First-principles data

formula, system, method, remark, ionization energy from the bulk VBM at the positive polar surface [eV], E_vac − E_VBM(bulk) at the negative polar surface [eV]
free-standing (100) slab of polar orthorhombic (Pca21) Hf0.5Zr0.5O2 with 6 cation layers, "P ∥ c, alternating Hf/Zr planes, 2 HCl(ads)/26 Å² on each face", one-shot HSE06 on r2SCAN+rVV10 orbitals and geometries, this method missed its lab check; sensitive to the arrangement of H; the k-mesh can miss a band edge, 9.44, 9.68